| compound | space group | method | remark | mixing energy relative to MgCN2 and BaCN2 in the R-3m structure [meV/atom] |
|---|---|---|---|---|
| rhombohedral Ba3MgC4N8 | R-3m, no. 166 | N12-SX | doubtful: it includes the strain energy of another functional's geometry | 85.21 |
| monoclinic BaMgC2N4 | P2/m, no. 10 | hybrid DFT (HSE06) | doubtful: the cell and its end members may not have kept one structure | 109.6 |